Calculated properties

Ta5Ge3 [I4/mcm] was studied in r2SCAN, where its L* (CIELAB colour) equals 78, its CIELAB a* equals 1, its color parameter b* equals 3 and its C* (CIELAB color) equals 3.

Within HSE06, monoclinic Na2Sn3Br8 [C2/m, No. 12] is found to have a computed Eg of 3.12 eV.

monoclinic AmTiSiO5 [Cc, No. 9] was studied in r²SCAN+U, where its average Bader charge of Am equals 2.01 e, its average Bader charge of Ti equals 2.21 e, its average Bader charge of Si equals 3.31 e and its average Bader charge of O equals -1.50 e.

mikasaite (Fe2(SO4)3) was studied in r²SCAN+U, where its magnetic transition temperature from mean-field theory (MFT) equals 56 K and its Weiss temperature equals -85 K. Experiment gives Fe2(SO4)3 (phase not stated) a Curie-Weiss temperature of -79.5 K.